Simulation summary

La2IrAuZn4 intermetallic [Amm2] / r2SCAN / interband ε2 (3 eV) 13 / interband ε2 (5 eV) 6.6
Hf3TaZn2 intermetallic [P4/mmm] / r2SCAN / shear modulus 44.3 GPa / Young's modulus 119 GPa / Poisson ratio 0.35 / density 12.6 g/cm³ / hydrostatic bulk modulus 130 GPa / universal anisotropy index 4.4
Nb6AlSb (niobium aluminum antimonide) [Pm-3] / r2SCAN / states at the Fermi level 1.13 per eV per atom
CsLiCeSe3 (cesium lithium cerium selenide) [P21/m] / r2SCAN+rVV10 / distance to the next valence band 0.12 eV
NbV4Sn [F-43m] / r2SCAN / reflectance (450 nm) 55 % / reflectance (550 nm) 61 % / reflectance (633 nm) 60 % / reflectance (650 nm) 62 %
Fr2GeB4O9 [C2] / r2SCAN / nearest neighbours (B–O) 1.36 Å / nearest neighbours (Ge–O) 1.74 Å / nearest neighbours (Fr–O) 3.11 Å
Mg2Cu2In intermetallic [P4/mbm] / r2SCAN / unscreened plasma energy of free electrons 6.42 eV / least unscreened plasma energy over polarisations 5.79 eV / lowest plasmon 11.39 eV / plasmonic quality −ε1/ε2 at 633 nm 1.8 / sunlight absorbed by an opaque piece 18 % / daylight through a 10 nm film 20 %
orthorhombic perovskite SrOsO3 / r2SCAN / plasma frequency 3.11 eV / rms Fermi velocity 4.67 ×10⁵ m/s / resistivity times mean free path 24.7 ×10⁻¹⁶ Ω m² / lowest plasma frequency 3.05 eV / highest plasma frequency 3.20 eV / resistivity times mean free path along best axis 23.8 ×10⁻¹⁶ Ω m²
LaRh2B2 [Fddd] / r2SCAN / elastic constant (C44) 42.0 GPa / elastic constant (C55) 82.6 GPa / elastic constant (C66) 38.8 GPa
RbHgGaF6 (rubidium mercury gallium fluoride) [P312] / r2SCAN / electron density of states mass 0.81 m_e / effective density of conduction states at 300 K 1.8e+19 per cm³ / distance to the next conduction band 4.41 eV / hole mass 24 m_e / hole density of states mass 25 m_e / effective density of valence states at 300 K 3.1e+21 per cm³
C11H11BrO2S [Cc] / r2SCAN+rVV10 / energy above hull 218 meV/atom / cohesive energy 4.79 eV/atom / density 1.76 g/cm³
Ca5In2Ge (calcium indium germanide) [I4/mcm] / r2SCAN / mean Bader charge (Ca) 1.30 e / mean Bader charge (In) -1.93 e / mean Bader charge (Ge) -2.62 e
Na2WCl6 (sodium tungsten chloride) [P21/c] / r2SCAN+U+rVV10 shifted to the HSE06 gap / refractive index at long wavelengths 1.94 / electronic permittivity 3.75 / refractive index at 589 nm 2.02 / birefringence at long wavelengths 0.077 / birefringence at 589 nm 0.119 / onset of direct absorption at 1 per μm 1.83 eV
LaYRu4P4 (lanthanum yttrium ruthenium phosphide) [P4/mmm], Ru-99 Mossbauer data / r2SCAN / isomer shift against Ru metal (Ru) -0.42 mm/s / quadrupole coupling (Ru) 0.13 mm/s / field gradient Vzz (Ru) 1.74 ×10²¹ V/m² / field gradient's asymmetry (Ru) 0.63
RbSeO2Cl [P21/m] / r2SCAN shifted to the HSE06 gap / computed onset above band gap 0.01 eV / onset of direct absorption at 10 per μm 3.14 eV / direct absorption at 589 nm 0.00 per μm / efficiency of an ideal solar cell 0.5 μm thick by direct absorption 3.5 %
UZr3N4 (uranium zirconium nitride) [P2/c] / r2SCAN / plasma frequency 2.70 eV / rms Fermi velocity 2.62 ×10⁵ m/s / resistivity times mean free path 19.2 ×10⁻¹⁶ Ω m² / lowest plasma frequency 2.50 eV / highest plasma frequency 2.94 eV / resistivity times mean free path along best axis 16.5 ×10⁻¹⁶ Ω m²
NaAuH3 (sodium gold hydride) [P-1] / r2SCAN+rVV10 / mean Bader basin volume (Na) 9.4 Å³ / mean Bader basin volume (Au) 29.2 Å³ / mean Bader basin volume (H) 9.0 Å³
K2PtO2 (potassium platinum oxide) [Immm] / r2SCAN / volume 16.4 Å³ per atom
C12H11AgF3N3O3S2 [P-1] / r2SCAN+rVV10 / electrons per atom (filled shells, Ag 4d) 9.8 / band centre from the valence band top (filled shells, Ag 4d) -2.05 eV / electrons per atom (filled shells, C 2p) 2.6 / band centre from the valence band top (filled shells, C 2p) -5.47 eV / electrons per atom (filled shells, O 2p) 4.8 / band centre from the valence band top (filled shells, O 2p) -3.57 eV
RbCeCdTe3 [Cmcm] / r2SCAN+rVV10 / sizes of spin moments (with spin-orbit coupling, Ce) 1.04 μB
Ba2CuAu4Ga3 intermetallic [P-4m2] / r2SCAN / nearest neighbours (Au–Ga) 2.64 Å / nearest neighbours (Cu–Au) 2.65 Å / nearest neighbours (Ba–Cu) 3.45 Å
ZrNb2Al intermetallic [Cmcm] / r2SCAN / electrons per atom (filled shells, Zr 4d) 3.0 / band centre from the Fermi level (filled shells, Zr 4d) -1.37 eV / electrons per atom (filled shells, Nb 4d) 4.3 / band centre from the Fermi level (filled shells, Nb 4d) -1.73 eV / electrons per atom (filled shells, Al 3p) 2.3 / band centre from the Fermi level (filled shells, Al 3p) -2.04 eV
Ca2MgPt4Ge3 [P-4m2] / r2SCAN / states at the Fermi level 0.56 per eV per atom
C13H15N3O8 [P-1] / r2SCAN+rVV10 / electron density of states mass 12 m_e / effective density of conduction states at 300 K 1e+21 per cm³ / distance to the next conduction band 0.02 eV / hole mass 8.1 m_e / hole density of states mass 6.6 m_e / effective density of valence states at 300 K 4.2e+20 per cm³
Rb2NaInH6 (rubidium sodium indium hydride) [Fm-3m] / r2SCAN shifted to the HSE06 gap / direct absorption at 589 nm 0.00 per μm / efficiency of an ideal solar cell 0.5 μm thick by direct absorption 0.6 %
C4H14Br2N2O [C2/c] / r2SCAN+rVV10 / energy above hull 101 meV/atom / cohesive energy 3.84 eV/atom / density 2.07 g/cm³
Y5Ga2Sb2 [Cmce] / r2SCAN+rVV10 / field gradient Vzz (Ga) 5.61 ×10²¹ V/m² / field gradient's asymmetry (Ga) 0.05 / quadrupole coupling size (Ga) 23.2 MHz / highest NQR line (Ga) 11.6 MHz / field gradient Vzz (Sb) 1.90 ×10²¹ V/m² / field gradient's asymmetry (Sb) 0.72
Na3AcBi2Se6 (sodium actinium bismuth selenide) [C2/m] / r2SCAN shifted to the HSE06 gap+SOC / refractive index at 589 nm (nearly perpendicular to the ab plane) 3.49 / refractive index at 589 nm (along b) 4.03 / refractive index at 589 nm (at 3° from a) 4.04
KPbCrF6 (potassium lead chromium fluoride) [P-31c] / r2SCAN+U shifted to the HSE06 gap / refractive index at long wavelengths 1.59 / electronic permittivity 2.51 / refractive index at 589 nm 1.60 / birefringence at long wavelengths 0.021 / birefringence at 589 nm 0.021 / Abbe number 47
NbAu2 intermetallic [I4/mmm] / r2SCAN / computed band gap with spin-orbit coupling 0.00 eV
ScMgAl intermetallic [P63/mmc] / r2SCAN / colour CIELAB (L*) 74 / colour CIELAB (a*) -1 / colour CIELAB (b*) 5 / colour CIELAB (C*) 5
CaBi2Se4 (calcium bismuth selenide) [R-3m] / r2SCAN+rVV10 / quadrupole coupling size (Bi) 29.7 MHz / highest NQR line (Bi) 4.95 MHz